Computed values

gaseous FeCp(OH) (name: (cyclopentadienyl)(hydroxo)iron) was studied in ωB97M-V//ωB97X-D3(BJ) (remark: not checked against measurements; spin-contaminated), where its IE_v equals 8.15 eV.

Mn at the Σ27 (115)[1-10] symmetric tilt grain boundary in fcc Cu (substituting for Cu, 3.01 solute atoms per nm²) was studied in PBEsol + Landauer transport (remark: the same calculation in r2SCAN missed its lab check on pure metals' clean boundaries; may depend on the cell's size; what a magnetic solute adds depends strongly on the functional; may not be converged; the boundary changed form in its last relaxation), where its additional specific resistance due to the solute equals 0.101 fΩ m², its RA equals 0.223 fΩ m², its mean electron reflection probability equals 20.2 % and its Landauer conductance per unit cross-sectional area equals 0.9043 ×10¹⁵ S/m².

Sr2Cu2O5 [No. 55] (structure optimized with r2SCAN, axes chosen so that b > a > c) was studied in r2SCAN + spin-orbit coupling + Boltzmann transport with a constant relaxation time (remark: the same calculation in r2SCAN missed its lab check on Hall coefficients for a constant mean free path; it has a gap, or nearly one, in some functional, so may be no metal; the mean Hall coefficient's sign depends on the scattering that is assumed; so anisotropic that a polycrystal's value can lie far from the mean), where its low-field ordinary Hall constant at 295 K for a field applied along the a direction (positive if hole-like) equals -35.8 ×10⁻¹⁰ m³/C, its ordinary RH at 295 K (H ∥ b, low-field limit, negative if electron-like) equals -20.4 ×10⁻¹⁰ m³/C, its low-field ordinary Hall coefficient RH at 295 K for B ∥ c equals 34.1 ×10⁻¹⁰ m³/C and its ordinary ⟨RH⟩ (295 K, B → 0, orientation average) equals -7.36 ×10⁻¹⁰ m³/C.

A surface O atom (bonded to 3 Hf; 4.7 Å below the adsorbate-free surface's top heavy atom; one of 3 alike) beside intact adsorbed acetylacetone (enol) on fluorinated monoclinic HfO2(-111) surface (18.3 F/nm²) (adsorbed at an areal density of 0.76/nm²) was studied in r2SCAN on r2SCAN+rVV10 geometries (remark: the surface is metastable, as it has a lower form; a bond of the surface opens), where its ground-state QTAIM charge of O equals -1.27 e, its Bader charge on core-ionised O, counting the hole's positive charge equals -0.77 e and its range of initial-state O 1s core-level shifts among like atoms (max − min) equals 0.34 eV.

The reaction Hf(NMe2)4 → C8H23HfN4* + H* (by C-H scission; Hf(NMe2)4 = tetrakis(dimethylamido)hafnium) at a full inhibitor layer of ethanethiol (bound by EtSH → C2H5S* + ½ H2; 6.3 per nm²) on bare Ru(0001) slab (lateral cell area 1.57 nm², under 10 Pa of gas) was studied in transition-state theory on rev-vdW-DF2//r2SCAN+rVV10 (remark: not checked against measurements; with estimated vibrations), where its Ea(from adsorbed state, 250 °C) in the Arrhenius rate law equals 2.65 eV, its base-10 logarithm of the unimolecular rate constant from the adsorbed state in s⁻¹ at 250 °C equals -16.9 and its log10 of the reaction probability per surface collision at 250 °C equals -32.3.

Within LAK on r2SCAN geometries, a Ga atom (bonded to 4 O at 1.83 to 1.91 Å) in amorphous ternary oxide containing indium and gallium in a mole ratio of 3 to 1 (quenched sample no. 1, free of defects) (remark: such values missed their lab check; a learned potential made the glass) is found to have a ⁷¹Ga C_Q of 13.8 MHz.

Within r2SCAN on HSE06 geometries, interstitial Fe in beta-Si3N4 [P63/m] (charge -2, spin 1, about Cs symmetry, nucleus: N with 4 Si at 1.80 to 1.89 Å, 2.78 Å from the atom with the most spin) (remark: in a test radical the isotropic part was over 25% off the all-electron value) is found to have an a_iso(¹⁴N) of -7.44 MHz and a ¹⁴N anisotropic hyperfine constant b (A∥ = a + 2b) of -0.58 MHz.

La_Al in α-aluminum(III) oxide (charge +1, spin 1/2, about C1 symmetry, nucleus: Al with 6 O at 1.78 to 2.22 Å, 2.22 Å from the atom with the most spin) was studied in r2SCAN on HSE06 geometries (remark: the isotropic part lacks core polarization), where its ²⁷Al isotropic hyperfine coupling constant equals -15.8 MHz and its ²⁷Al anisotropic hyperfine constant b (A∥ = a + 2b) equals 0.34 MHz.

Within rev-vdW-DF2, cyclo[CCHCHCHCH]_ads → cyclo[CCCHCHCH]_ads + H_ads at the Ni/Si-terminated NiSi(111) surface (remark: not checked against measurements) is found to have a ΔEr (each adsorbed species calculated separately) of -0.51 eV.

the gas-phase dissociative electron attachment e⁻ + SeHMe → SeMe⁻ + H was studied in CCSD(T)//ωB97X-D3(BJ) (remark: not checked against measurements), where its thermochemical onset at 0 K equals 1.45 eV.

Within r²SCAN, neutral V_Al in ScAl [No. 221] (Δμ_Al = 0 relative to the pure element) (remark: not checked against measurements) is found to have a formation energy E_f of 1.4 eV.

CN on Mo/N-terminated β-Mo2N(001) was studied in rev-vdW-DF2, where its shortest interfacial C–Mo bond, adsorbate C to surface Mo equals 2.16 angstrom, its shortest interfacial N–Mo bond, adsorbate N to surface Mo equals 2.14 angstrom and its adsorbate C–N bond length equals 1.29 angstrom.

The band of the twist of NH2 bonded to Al and Hf (mixed with the wag of NH2 bonded to Al and Hf; one mode per cell) at the reacting site after the step N-H* + Hf(NMe2)4 → N-Hf(NMe2)3* + HNMe2 on (NH2 + H)/AlN(10-10) at full coverage (one NH2 atop each surface Al, one H atop each surface N) (cell area 0.9 nm²) was studied in r2SCAN+rVV10 (remark: noisy force constants; the product may have lower forms), where its band position (harmonic approximation) equals 886 cm^-1 and its harmonic wavenumber with deuterium substituted for hydrogen equals 648 cm^-1.

The removal of one surface atom as SiF4(g) on partially F-substituted Si(100)-(2×1):Cl (one Cl per dimer atom, 3.4 Cl nm⁻² exchanged for F) (1.18 nm² surface cell) was studied in r2SCAN+rVV10 (remark: not checked against measurements; an upper bound), where its removal energy at the easiest site found, with any ligands taken from the surface equals 4.96 eV.

Within PBEsol + harmonic transition-state theory on rescaled r2SCAN geometries and vibrations, an extra H atom in amorphous WN (mean over cells, no tunneling) (remark: not checked against measurements; for H in metallic glasses such barriers are mostly above the measured ones; a learned potential made the glass; may be off by several orders of magnitude) is found to have a log₁₀[D(25 °C)/(m²/s)] of -27.8, a log₁₀[D(100 °C)/(m²/s)] of -23.5 and a log₁₀[D(400 °C)/(m²/s)] of -15.8.

Within ωB97M-V without VV10//ωB97X-D3(BJ), gaseous AlHMe (name: hydrido(methyl)aluminium) is found to have a dipole moment of 0.66 D.

The etch step (*O)2SiF2 + PF3(g) → (*O)SiF3 + *OPF2 (PF3 breaking the Si-O back bond; once the site has reacted with 1 HF) on a-SiO2 surface with OH coverage of 4.1 nm⁻² (Si center, neighbors before reaction F (1.57 Å), F (1.58 Å), O (1.60 Å) and O (1.61 Å), scission of the 1.61 Å bond, 1.45 nm² cell) was studied in transition-state theory on HSE06-D3(BJ)//r2SCAN+rVV10 with a ωB97M-V cluster correction (remark: r2SCAN+rVV10 missed its lab check on barriers; one patch of a glass that a learned potential made; one site of one small amorphous model; the surface is metastable, as it has a lower form), where its decadic logarithm of the barrier-crossing frequency per vacant site in s⁻¹ from the gas at 1 Torr and 25 °C equals -26.3, its decadic logarithm of the barrier-crossing frequency per vacant site in s⁻¹ from the gas at 1 Torr and 250 °C equals -14.7, its decadic logarithm of the barrier-crossing frequency per vacant site in s⁻¹ from the gas at 1 Torr and 600 °C equals -8.3, its log10 of the forward rate constant (s⁻¹) at 25 °C, starting from the adsorbed reactant equals -24.5, its log10 of the forward rate constant (s⁻¹) at 250 °C, starting from the adsorbed reactant equals -9.2 and its log10 of the forward rate constant (s⁻¹) at 600 °C, starting from the adsorbed reactant equals -1.0.

Within r2SCAN+rVV10, monoclinic (P21/c) Hf0.5Zr0.5O2 with Ca on 3.12% of the cation sites and compensating vacancies on 1.56% of the O sites (clamped to the polar phase's (111) plane at +3% biaxial strain, in its own lowest orientation, one quasi-random Zr16Hf15CaO63 cell) is found to have a unit-cell volume per cation site of 34.17 Å³ and a mean biaxial stress (tension positive) of 0.7 GPa.

the elementary step *Al(C2H5)2(acac) → *Al(C2H5)2 + *acac on the Al/Sc termination of Al3Sc(111) (acac: acetylacetonate) was studied in harmonic transition-state theory on r2SCAN+rVV10//rev-vdW-DF2 (remark: the same calculation in rev-vdW-DF2 missed its lab check on barriers; DFT didn't follow the whole path), where its decadic logarithm of the forward rate coefficient in s⁻¹ at 200 °C equals 7.9, its decadic logarithm of the forward rate coefficient in s⁻¹ at 300 °C equals 8.8, its decadic logarithm of the forward rate coefficient in s⁻¹ at 400 °C equals 9.5, its 300 °C reverse rate constant per site at unit coverages, log10(k/s⁻¹) equals 6.4 and its base-10 logarithm of the reactive sticking coefficient at 300 °C equals 0.0.

gaseous HfF(NMe2)3 (name: tris(dimethylamido)fluorohafnium) was studied in ωB97M-V//ωB97X-D3(BJ) (remark: the ion is at best metastable), where its Hf 5d character of the added electron's orbital in the geometry-optimised anion equals 44 %, its Hf 6s character of the added electron's orbital in the geometry-optimised anion equals 30 %, its N 2p character of the added electron's orbital in the geometry-optimised anion equals 5 %, its residual weight of the relaxed anion's extra-electron orbital after projecting out the occupied free-atom shells equals 14 % and its rms radius of the added electron's orbital at the anion equilibrium geometry equals 2.2 angstrom.

the (40-41) boundary between twin-related grains of WC-type MoP was studied in LAK + Landauer transport (remark: the same calculation in r2SCAN missed its lab check on pure metals' clean boundaries), where its RA equals 3.83 fΩ m², its mean electron reflection probability equals 69.4 % and its Landauer conductance per unit cross-sectional area equals 0.1815 ×10¹⁵ S/m².

Ir_Zr in ferroelectric orthorhombic zirconium(IV) oxide was studied in r2SCAN with HSE06 band edges (remark: a further charge may be stable), where its lowest charge state that is stable equals -3 e.

Al_Si in the TaN(001)/a-SiO2/TaN(001) stack with 4.0 excess O per nm² (amorphous SiO2 region, 9.5 Å away from the last atomic plane of the electrode at interface 1, bonded to 4×O, 8.0×10¹³ cm⁻²) was studied in LAK (remark: one site in one model; includes another atom's leaving its site), where its charge state at the electrode Fermi level equals -1 e, its number of electrons transferred from the defect to the electrode (Bader) equals -0.46 and its Bader charge of the Al atom equals 2.63 e.

Within r2SCAN ΔSCF, a metal with a share of the trapped electrons at an O vacancy holding one H (charge -1; with two electrons trapped on metals) in amorphous phase of In-Ga-Zn-O with 3:2:1 cation stoichiometry (remark: not checked against measurements; a learned potential made the glass; without the cell's charged background, about 0.2 eV higher per unit of positive charge; most sites may ionize in a larger cell; some sites include a lasting rearrangement of the glass; most sites are probably less stable than at charge +1) is found to have a mean In 3d core-level binding-energy shift over 9 In sites (relative to the In mean in the defect-free film) of -0.51 eV, a lowest In 3d chemical shift from the mean indium binding energy in the defect-free film (9 sites where the atom is indium) of -0.92 eV and an In 3d BE shift vs. the defect-free film's In mean (highest of 9 sites occupied by In) of -0.07 eV.

Within RPBE, P_Ni in NiSi2 (nickel disilicide) [No. 225] (remark: not checked against measurements) is found to have an isotropic elastic dipole (positive for lattice expansion) of 7.9 eV.

An O atom (bonded to 1 Ti at 1.80 Å and 2 Hf at 2.08 to 2.21 Å; bonded to the added Ti; 3.9 Å into the amorphous HfO2 from the electrode's outer plane) at Ti on Hf's site (2.6 Å into the amorphous HfO2 from the electrode's outer plane) in a stack of sandwich of non-crystalline HfO2 between TiN(001) slabs (oxygen content raised by 5.2 atoms per nm²) was studied in PBEsol ΔSCF on r2SCAN geometries (remark: atoms' shifts narrowly missed their lab check; one small model of the interface; the stack has a lower, rebuilt form; the oxide's binding energies are probably too high), where its O 1s core-electron binding energy (CEBE) from the Fermi level, with one-line calibration to experiment equals 529.82 eV.

Within r²SCAN, O_i in a-In-Ga-Zn-O (In:Ga:Zn = 1:3:2) (site with a peroxide configuration at q = 0, O–Ga = 1.87 Å and O–Zn = 2.03 Å on one O, O–Zn = 2.13 Å and O–In = 2.20 Å on the other) (remark: a learned potential made the glass; not checked against measurements, and a related check on crystals missed; the RPA puts such levels lower in energy; one site in one model; includes a lasting rearrangement of the glass) is found to have a (0/2−) defect level below the bottom of the conduction band of 0.87 eV.

Within PBE0-D3(BJ), gaseous MgPh2 is found to have a dipole moment of 0.01 D, a highest occupied molecular orbital (HOMO) energy of -6.78 eV, a theoretical H-L gap of 5.98 eV, a vibrational zero-point energy of 472.3 kJ mol⁻¹, a S⦵(298 K) of 450 J/(mol K) and an ω of the strongest IR band (harmonic) of 441 cm^-1.

The initial uptake of (benzene)(1,3-cyclohexadiene)ruthenium after the inhibitor aniline (100 Pa; a full layer wherever it stays) on bare Ru(0001) versus methylated amorphous SiO2 (a model of SiOCH), with 2.8 Si-CH3 and 1.4 OH per nm² (precursor at 10 Pa) was studied in transition-state theory on optB88-vdW//r2SCAN+rVV10 (no better than guessing on published processes) (remark: r2SCAN+rVV10 missed its lab check on sticking probabilities; first steps on ideal surfaces, not a film's selectivity; one patch of a glass that a learned potential made; the limits are for a further step that takes 1 s or no time; the slab may have a lower form; this approach missed its lab check on selectivity; uptake on Ru(0001) is rough; uptake on SiOCH is rough), where its lower bound on the uptake rate on Ru(0001) relative to that on SiOCH at 150 °C, as log10 equals 4.6, its lower bound on the uptake rate on Ru(0001) relative to that on SiOCH at 250 °C, as log10 equals 3.9, its lower bound on the uptake rate on Ru(0001) relative to that on SiOCH at 350 °C, as log10 equals 3.5, its orders of magnitude by which uptake on Ru(0001) is faster than on SiOCH at 150 °C, upper limit equals 7.3, its orders of magnitude by which uptake on Ru(0001) is faster than on SiOCH at 250 °C, upper limit equals 8.7 and its orders of magnitude by which uptake on Ru(0001) is faster than on SiOCH at 350 °C, upper limit equals 9.6.

atomic F adsorbed on Ir(111), with a quarter layer of O in fcc hollows (2×2) (coverage 0.98 per nm²) was studied in rev-vdW-DF2 (remark: not checked against measurements), where its ΔE_ads (negative means binding) equals -3.76 eV and its adsorption energy referenced to half a gas-phase F2 molecule equals -2.58 eV.

the gas-phase reaction GeCl2(OH2) → GeCl2 + H2O was studied in a collision-limit estimate on CCSD(T)//PBE0-D3(BJ) (remark: not checked against measurements), where its upper bound on log10(k∞/s⁻¹) at 200 °C equals 11.6, its upper bound on log10(k∞/s⁻¹) at 300 °C equals 12.5 and its upper bound on log10(k∞/s⁻¹) at 400 °C equals 13.1.

Within ωB97M-V//ωB97X-D3(BJ), the gas-phase ion-pair formation e⁻ + AsCl2(NEtMe) → AsCl2⁻ + NEtMe⁺ (rearranged) + e⁻ (remark: not checked against measurements; a ground state's spin is unsure) is found to have a thermochemical onset at 0 K of 5.95 eV.